Simulation summary

r²SCAN gives rhodium metal (space group No. 225) ((100) biaxial tension, equal in-plane strains, zero out-of-plane normal stress) (remark: run without spin, though a magnetic state lies lower at the highest stress; past the first instability in r2SCAN) a distance between the Rh-Rh neighbours that the load stretches most (at 8% biaxial strain) of 2.902 Å, a distance between the Rh-Rh neighbours that the load stretches most (at 9.3% biaxial strain) of 2.936 Å, a distance between the Rh-Rh neighbours that the load stretches most (at 10% biaxial strain) of 2.956 Å, a distance between the Rh-Rh neighbours that the load stretches most (at 10.5% biaxial strain) of 2.969 Å, a distance between the Rh-Rh neighbours that the load stretches most (at 11% biaxial strain) of 2.983 Å and a distance between the Rh-Rh neighbours that the load stretches most (at 12% biaxial strain) of 3.010 Å.